Computed values

Q: What does PBEsol on HSE06 geometries give for a defect pair of gallium substituting for indium and gallium substituting for indium in bixbyite indium oxide (charge +1, spin 1/2, on the In site with 6 O at a mean 2.18 Å and the In site with 6 O at a mean 2.19 Å, about C1 symmetry, nucleus: In with 6 O at 2.13 to 2.21 Å, 2.19 Å from the atom with the most spin) (remark: the isotropic part lacks core polarization)?
A: The isotropic part of the ¹¹⁵In hyperfine interaction is -110 MHz and the anisotropic ¹¹⁵In hyperfine interaction constant b (A∥ = a + 2b) is -2.35 MHz.

Task: estimate the hybrid DFT (HSE06) result for a defect pair of silicon substituting for indium and interstitial hydrogen in cubic indium phosphide (F4̄3m, no. 216) (charge +1, spin 1/2, about C3v symmetry, nucleus: In with 4 P at 2.55 to 2.56 Å, 6.23 Å from the atom with the most spin, mean of 3 alike) (remark: this charge is never the stable one; the isotropic part lacks core polarization).
Answer: isotropic part of the ¹¹⁵In hyperfine interaction 27.8 MHz and anisotropic ¹¹⁵In hyperfine interaction constant b (A∥ = a + 2b) 1.98 MHz